We ran r2SCAN + defect scattering theory on P in an interstitial position (P_{i}) in Al3Sc (#221) (remark: not checked against measurements; a host atom left its site as it relaxed) and found that its specific residual resistivity (dilute limit) is 16.5 μΩ cm per at.%.

We ran ωB97M-V//ωB97X-D3(BJ) on the gas-phase dissociation GeH(NH2)⁺ → Ge(NH2) + H⁺ (remark: not checked against measurements) and found that its dissociation energy (T = 0 K) is 7.66 eV.

We ran r2SCAN+rVV10 on wurtzite AlN alloyed with Er at 4.17% of the cation sites (fully relaxed, single Al46Er2N48 SQS, single domain) (remark: not checked against measurements) and found that its piezoelectric modulus e33 is 1.57 C/m², its piezoelectric modulus e31 is -0.62 C/m², its piezoelectric modulus e15 is -0.33 C/m² and its e31,f is -1.11 C/m².

We ran HSE06 on r2SCAN geometries on an O atom (bonded to 1 In and 2 Ga; 2.90 Å from the defect) at interstitial H (charge -1; as H on metal; nearest metals Zn at 1.8 Å, In at 1.9 Å, In at 2.8 Å, Ga at 2.8 Å and In at 3.1 Å) in amorphous InGaZnO4 of low density (5.24 g/cm³) (remark: such values missed their lab check; a learned potential made the glass; usually not the lowest form at this charge; the sign means little, as η is near 1) and found that its ¹⁷O quadrupole coupling C_Q (eQV_zz/h) is -6.16 MHz.

When (cyclopentadienyl)tris(dimethylamido)hafnium adsorbed on a full inhibitor layer of 3-hexyne (bound by hexyne → C6H9* + ½ H2; 3.2 per nm²), less one molecule per cell, on clean ruthenium (0001) surface (1.57 nm² surface unit cell, gas-phase pressure of 10 Pa) is calculated with transition-state theory on rev-vdW-DF2//r2SCAN+rVV10 (remark: not checked against measurements; with estimated vibrations), the log10 θ_mol,eq (fractional, non-reactive) at 250 °C is -9.9.

We ran r2SCAN on an In atom (bonded to 6 O; 3.74 Å from the defect) at an O vacancy (charge 0; the missing O was bonded to 1 In and 3 Zn; nearest metals Zn at 1.5 Å, Zn at 1.7 Å, Zn at 1.7 Å, Zn at 2.7 Å and In at 3.0 Å) in non-crystalline In-Zn oxide of metal composition In:Zn = 1:1 (remark: not checked against measurements; a learned potential made the glass; it may ionize in a larger cell; includes a lasting rearrangement of the glass; with the core hole its sign may differ) and found that its initial-state In 1s core-level binding energy shift relative to the In average in the defect-free film is -0.24 eV and its In 1s binding energy shift without final-state effects, relative to the same atom in the absence of the defect is -0.16 eV.

We ran r2SCAN+rVV10 on the band of the antisymmetric deformation of CH3 bonded to N (4 modes per cell) at the reacting site after the step O-H* + SiMe2(NMe2)2 → O-SiMe2(NMe2)* + HNMe2 on low-cristobalite SiO2(101) (single-silanol coverage: 4.9 nm⁻²) (cell area 1.6 nm²) (remark: such values missed their lab check in r2SCAN+rVV10; the product may have lower forms) and found that its ω_harm (lowest mode of the band) is 1480 cm^-1 and its maximum harmonic wavenumber among the band's modes is 1509 cm^-1.

We ran PBEsol on r2SCAN+rVV10 geometries on rutile TiO2 with 1 Be for Ti and 2 Ta for Ti in 16 formula units (lowest arrangement found, stress-free, space group Cm, the ideal rutile cell's axes a ≤ b) (remark: not checked against measurements; the rutile cell is partly reconstructed; the rutile cell can't hold a distortion that may lower it) and found that its mean Born dynamical charge of tantalum in the a direction is 7.67 e, its bb component of the Born effective charge tensor averaged over Ta sites is 8.03 e, its Born effective charge along c averaged over all Ta ions is 6.64 e, its mean Born dynamical charge of oxygen in the a direction is -2.92 e, its bb component of the Born effective charge tensor averaged over O sites is -2.97 e and its Born effective charge along c averaged over all O ions is -3.46 e.

When the reaction Mo(cht)(CO)3 → MoC10H8O3* (in which its C bonds to the surface's N; Mo(cht)(CO)3 = tricarbonyl(cycloheptatriene)molybdenum) on bare TiN(100) (1.16 nm² cell) is calculated with rev-vdW-DF2//r2SCAN+rVV10 (remark: not checked against measurements), the reaction energy from the separated reactants to the adsorbed products is -1.20 eV.

When an O atom (bonded to 4 In; 3.89 Å from the defect) at interstitial H (charge +1; as a hydroxyl; nearest metals In at 2.6 Å, In at 2.8 Å, In at 2.9 Å, In at 3.2 Å and In at 3.3 Å) in amorphous form of In2O3 is calculated with HSE06 on r2SCAN geometries (remark: such values missed their lab check; a learned potential made the glass), the ¹⁷O quadrupole coupling C_Q (eQV_zz/h) is -2.21 MHz.

We ran DD-r2SCAN on N at a substitutional site (N_{Ge}) in Ge (net magnetization 1 μB (q = 0), 0 μB (q = -1), metastable geometry for q = 0) (remark: from an extrapolated curve; such values missed their lab check) and found that its relaxation energy in charge state 0, from the equilibrium geometry of charge state -1 is 0.35 eV and its HR factor, q = 0, starting at the q = -1 geometry is 22.

We ran PBEsol with a finer k-mesh on r2SCAN+rVV10 geometries on a tetragonal PbTiO3(001) thin film (space group P4mm) with aluminum (001) top and bottom electrodes shorted together (17 cation planes thick, ending in PbO, fcc Al strained to fit the film, abrupt single-domain model) (remark: the same calculation in HSE06 missed its lab check; sensitive to the k-mesh; a band edge is near the Fermi level in r2SCAN+rVV10, so carriers may spill into the film) and found that its electron barrier height for polarization directed away from the interface is 0.47 eV, its electron barrier height for polarization directed toward the interface is 0.16 eV, its hole barrier Φ_h at the interface with negative bound polarization charge is 1.22 eV and its φ_Bp at the interface where P points from the film into the electrode is 1.53 eV.

We ran LAK on r2SCAN geometries on an O atom (bonded to 3 In; 2.82 Å from the defect) at an O vacancy (charge +2; the missing O was bonded to 3 In; nearest metals In at 2.0 Å, In at 2.3 Å, In at 2.7 Å, In at 3.2 Å and In at 3.3 Å) in non-crystalline In-Zn oxide of metal composition In:Zn = 5:1 (remark: such values missed their lab check; a learned potential made the glass; the sign means little, as η is near 1) and found that its ¹⁷O quadrupole coupling C_Q (eQV_zz/h) is -2.47 MHz.

We ran one-shot HSE06 on r2SCAN+rVV10 orbitals and geometries on a free-standing (100) slab of tetragonal (P42/nmc) HfO2 with 8 cation layers (indices in the a, b, c = 3.6, 3.6, 5.2 Å setting, adsorbate-free) (remark: not checked against measurements; the film left that phase as it relaxed, and what it became depends on the search; the k-mesh can miss a band edge) and found that its energy from the valence band maximum to the vacuum level (average of both surfaces) is 6.71 eV, its electron affinity E_vac − E_C (avg. of both sides) is 1.26 eV and its computed band gap (counting any surface states) is 5.45 eV.

When gaseous B(OEt) (name: ethoxoboron) is calculated with ωB97X-D3(BJ), the q_Hirshfeld(B) is -0.04 e and the Hirshfeld charge on the ethoxy ligand is 0.04 e.

We ran ωB97X-D3(BJ) on gaseous GeH2Br2 (name: dibromogermane) and found that its q_Hirshfeld(Ge) is 0.33 e, its Hirshfeld charge q(H) per atom is -0.03 e and its Hirshfeld charge q(Br) per atom is -0.13 e.

We ran r2SCAN on HSE06 geometries on an Al interstitial (Al_{i}) in AlN (charge +2, spin 1/2, about C3v symmetry, nucleus: Al with 4 N at 1.83 to 2.21 Å and 1 Al at 2.41 Å, 2.41 Å from the atom with the most spin, mean of 3 alike) (remark: this charge is never the stable one) and found that its quadrupole coupling constant C_Q(²⁷Al) is 17.6 MHz and its spin density integrated over the atom's Voronoi cell is 0.043 electrons.

We ran scalar-relativistic r2SCAN on an isolated pair of neutral Rb and Y atoms (lowest electronic state found) and found that its splitting between the two lowest-energy electron configurations found (R = 0.5 Å) is 0.17 eV, its splitting between the two lowest-energy electron configurations found (R = 0.6 Å) is 0.13 eV, its splitting between the two lowest-energy electron configurations found (R = 0.7 Å) is 0.32 eV, its splitting between the two lowest-energy electron configurations found (R = 0.8 Å) is 0.09 eV, its splitting between the two lowest-energy electron configurations found (R = 0.9 Å) is 0.08 eV and its splitting between the two lowest-energy electron configurations found (R = 1 Å) is 0.17 eV.

We ran harmonic transition-state theory on r2SCAN+rVV10//rev-vdW-DF2 on *SiHI2 → *SiI2 + *H on the Ni/Si-terminated NiSi(111) facet (remark: the same calculation in rev-vdW-DF2 missed its lab check on barriers; the surface itself rearranges; a bond is so stretched that an adsorbate may be little more than its pieces; no saddle, as the path falls straight to the products) and found that its log10 of the reverse rate coefficient in s⁻¹ per surface site at 300 °C, for unit coverages of the reacting species is 4.5.

When an added Sr atom in a-SiN:H (H content 20 at.%) (mean of per-cell minimum-energy sites) is calculated with DD-PBE0 on r2SCAN geometries (remark: not checked against measurements; the glass is a bond-switching model; the guest binds to a flaw of the glass in some cells; a charge between them is left out, as it didn't stay on the guest), the (2+/0) charge transition level above the VBM is 2.95 eV.

When the gas-phase dissociative electron attachment e⁻ + ScCl2(OEt) → ScCl(OEt)⁻ + Cl is calculated with B2GP-PLYP-D3(BJ)//ωB97X-D3(BJ) (remark: not checked against measurements), the minimum energy thermochemically required for the reaction at 0 K is 4.30 eV.

When a Si atom (in C3H9Si; bonded to 3 C, and to As of the surface) of the adsorbed product of the step SiMe3(NMe2) → SiMe3* + NMe2* on bare GaAs (110) substrate (adsorption density 0.74 nm⁻²) is calculated with r2SCAN ΔSCF on r2SCAN+rVV10 geometries (remark: its lab check passed, but had no case like this; the product may have lower forms), the Si 2p3/2 binding energy (referenced to the vacuum level of the adsorbate-free surface, calibrated to one measured line) is 105.18 eV.

When a gain peak (mostly the bend of NH bonded to two Si; the 2nd highest in wavenumber of 3 such) in the infrared difference spectrum (after less before, reacting groups only, field normal to the surface, 20 cm-1 line width) of the step N-H* + SiH2I2 → N-SiH2I* + HI on β-Si3N4(0001) with 6.0 NH2/nm² and 6.0 NH/nm² (cell area 1.5 nm²) is calculated with r2SCAN+rVV10 (remark: not checked against measurements; the product may have lower forms), the ΔI_IR gained per cell (equal-height single line) is 9.9 km/mol.

We ran rev-vdW-DF2 on one W atom replacing one Si atom 1.9 Å under the Si-terminated (10-12) face of NbSi2 and found that its signed vertical distance of W above the clean slab's top atoms is -1.94 Å, its Δr(W) relative to the lattice site is 0.18 Å, its r(W–nearest Nb) is 2.60 Å, its r(W–nearest Si) is 2.61 Å, its partial charge on W from Bader analysis is -0.11 e and its largest atomic displacement in the host lattice is 0.19 Å.

When the metathesis reaction IrF6 + AlH(CH3)2 → IrHF5 + Al(CH3)2F in the gas phase is calculated with ωB97M-V//ωB97X-D3(BJ) (remark: not checked against measurements; strong spin-orbit coupling is left out), the Δ_rH(298 K) is -212.1 kJ mol⁻¹, the ΔG of reaction at 100 °C and 1 bar is -225.1 kJ mol⁻¹, the ΔG of reaction at 200 °C and 1 bar is -228.1 kJ mol⁻¹, the ΔG of reaction at 300 °C and 1 bar is -231.0 kJ mol⁻¹ and the ΔG of reaction at 400 °C and 1 bar is -233.7 kJ mol⁻¹.

When W in place of one Ti atom 2.8 Å below the Si/Ti-terminated C54-TiSi2(131) surface (axes a < b < c) is calculated with rev-vdW-DF2 (remark: this method missed its lab check on pure metals), the ΔE_sub (W from W(s), Ti to Ti(s)) is 0.69 eV and the ΔE_seg (this site minus the equivalent site at 4.6 Å depth) is 0.06 eV.

When perovskite SrHfO3 with 1 Al_Hf and 1 Ta_Hf substitutions in 8 formula units (lowest-energy configuration found, zero stress, space group P-1, pseudocubic axes with a ≤ b ≤ c) is calculated with LDA (remark: the same calculation in r2SCAN+rVV10 missed its lab check), the ω_soft (E ∥ a) is 64 cm^-1, the soft phonon frequency for polarization along b is 64 cm^-1, the soft-mode frequency along the c axis is 64 cm^-1, the soft-mode fraction of the ionic dielectric constant along a is 0.13, the fractional soft-mode contribution to ε_ion along b is 0.30 and the ratio of the soft-mode dielectric strength to the ionic permittivity along c is 0.15.

We ran transition-state theory on optB88-vdW//r2SCAN+rVV10 on the reaction [C8H20NSi]* + HfCp(NMe2)3 → NMe2* + [C8H20NSi]Hf(C5H5)(NMe2)2* (HfCp(NMe2)3 = (cyclopentadienyl)tris(dimethylamido)hafnium) at a full inhibitor layer of butyl(dimethylamino)dimethylsilane (bound by SiMe2(nBu)(NMe2) → SiC8H20N* + ½ H2; 1.3 per nm²) on bare Cu(111) (1.48 nm² cell, gas at 10 Pa) (remark: not checked against measurements; a structure isn't fully relaxed; from a constrained structure, not a true saddle; the final products' energy is unknown; with estimated vibrations) and found that its log₁₀ of the net reaction rate per surface site (s⁻¹) at 150 °C, side reactions ignored is -22.0, its log₁₀ of the net reaction rate per surface site (s⁻¹) at 250 °C, side reactions ignored is -18.3 and its log₁₀ of the net reaction rate per surface site (s⁻¹) at 350 °C, side reactions ignored is -15.8.

We ran RPBE on PBEsol geometries on the basal ⟨a⟩ edge dislocation in Ti (P63/mmc) (Burgers vector 1/3⟨11-20⟩, line along ⟨1-100⟩, glide plane (0001), dipole array with cores 25 Å apart) (remark: not checked against measurements) and found that its dislocation energy per unit length, including core and elastic contributions is 0.695 eV/Å.

We ran ωB97M-V/SMD//B3LYP-D4 on the aqueous-phase reaction of OH⁻ with SiH2(OH)-SiF3 (Si cluster model) that breaks the Si-Si bond (3 additional explicit water molecules, 1 M etchant, associative mechanism) (remark: this method missed its lab check) and found that its G(product complex) − G(separated reactants) at 25 °C is -115.9 kJ mol⁻¹.

We ran HSE06-D3(BJ)//r2SCAN+rVV10 on the etch step (*Si)2(*SiH)CF + HF(g) → (*Si)2CHF + *SiHF (HF breaking the C-Si dimer bond; C in place of the reacting Si atom) on Si(100)-(2×1):H with one H per dimer atom (1.18 nm² surface cell) (remark: its k-points omit Γ, so the gap may be too wide) and found that its computed thin-slab energy gap before the reaction step, taking surface states into account is 2.06 eV, its slab HOMO energy vs. vacuum before the reaction step is -5.70 eV, its E_LUMO − E_vac of the slab before reaction is -3.64 eV, its computed thin-slab energy gap at the reaction saddle point, taking surface states into account is 1.84 eV and its computed band gap of the thin slab with adsorbed products, including surface states is 2.15 eV.

When *CH2CHCCH → *CH2CHCC + *H on the Al/Ir-terminated IrAl(110) facet is calculated with RPBE//rev-vdW-DF2, the activation energy from the adsorbed reactant is 1.37 eV and the E_a,app (from the gas-phase reactant) is -0.40 eV.